Simulation summary

HfO$_2$($\bar{1}$11) (monoclinic, fluorinated, 18.3 F/nm²), one impact of a neutral 25 eV Ar atom, incident at 30° from the normal, on a line that passes 1.72 Å from F 1.0 Å above the top and 1.09 Å from Hf 0.5 Å below the top, slab at 0 K
functional: r2SCAN meta-GGA
remark: not checked against measurements; one trajectory, not a mean
permanent energy change of the relaxed substrate and any sputtered or scattered species at rest, referenced to the unbombarded substrate and free projectile: 1.01 eV

Si(111), with one H on each top Si atom, after 5.2 exchanges per nm² of H for Cl, one impact of a neutral 25 eV Ar atom, incident along the normal, on a line that passes 1.16 Å from Cl 2.0 Å above the top and 1.16 Å from Si 0.1 Å below the top, slab at 0 K
functional: RPBE on r²SCAN geometries
remark: not checked against measurements; one trajectory, not a mean
permanent energy change of the relaxed substrate and any sputtered or scattered species at rest, referenced to the unbombarded substrate and free projectile: 3.73 eV

β-phase Si$_3$N$_4$(0001) with NH$_2$ at 6.0 and NH at 6.0 per nm², following replacement of 4.0 NH$_2$ per nm² with F, one impact of a neutral 50 eV Ar atom, incident along the normal, aimed at a point 0.1 Å from the highest Si atom, on a line that passes 0.54 Å from H 0.8 Å above the top and 0.95 Å from N at the top, slab at 0 K
functional: PBEsol on r²SCAN geometries
remark: not checked against measurements; a longer run might end differently; one trajectory, not a mean
permanent energy change of the relaxed substrate and any sputtered or scattered species at rest, referenced to the unbombarded substrate and free projectile: 5.88 eV